the gas-phase protolysis TaH2(CH3O)Cp2 + CH3OH → TaH(CH3O)2Cp2 + H2 was studied in transition-state theory with Eckart tunneling on ωB97M-V//ωB97X-D3(BJ) (remark: this method missed its lab check on rates; part of the path wasn't followed, so the barrier may be higher), where its log10 of the rate constant in cm³ molecule⁻¹ s⁻¹ (100 °C, high-pressure limit) equals -26.5, its log10 of the rate constant in cm³ molecule⁻¹ s⁻¹ (200 °C, high-pressure limit) equals -24.0, its log10 of the rate constant in cm³ molecule⁻¹ s⁻¹ (300 °C, high-pressure limit) equals -22.3 and its log10 of the rate constant in cm³ molecule⁻¹ s⁻¹ (400 °C, high-pressure limit) equals -21.0.
The band of the O-H stretch of weakly hydrogen-bonded OH bonded to Si (2 modes per cell) at the reacting site after the step O-H* + HfCl4 → O-HfCl3* + HCl on low-cristobalite SiO$_{2}$(101) (single-silanol coverage: 4.9 nm⁻²) (supercell cross-section 1.6 nm²) was studied in r²SCAN+rVV10 (remark: not checked against measurements; the product may have lower forms), where its infrared intensity (per cell, field normal to the surface) equals 82 km/mol.
Within r²SCAN molecular dynamics, one impact of a neutral 75 eV Ar atom on initially bare Si(100), with buckled dimers (p(2×2)), after adding 13.5 F per nm² (incident along the normal, aimed at a point 0.1 Å from the middle of the widest gap between the top atoms, on a line that passes 1.44 Å from F 0.5 Å below the top and 0.89 Å from Si 3.5 Å below the top, slab at 0 K, depths below the host's highest atom, negative above it) (remark: one trajectory, not a mean) is found to have a gain in potential energy (at 21.5 fs) of 5.35 eV, a gain in potential energy (at 25.1 fs) of 8.16 eV, a gain in potential energy (at 32 fs) of 33.19 eV, a gain in potential energy (at 49.4 fs) of 23.98 eV, a gain in potential energy (at 166.3 fs) of 27.23 eV and a gain in potential energy (at 343.3 fs) of 17.09 eV.
A nearest-neighbor $\mathrm{Li_{Zn}}$–$\mathrm{Cu_{Zn}}$ pair in wurtzite zinc(II) oxide [No. 186] (charge -1, spin 1/2, about Cs symmetry, nucleus: O with 1 Cu at 1.86 Å, 2 Zn at 1.94 Å and 1 Li at 2.03 Å, 1.86 Å from the atom with the most spin) was studied in HSE06, where its net p spin on the atom (in its PAW sphere) equals 0.094 electrons.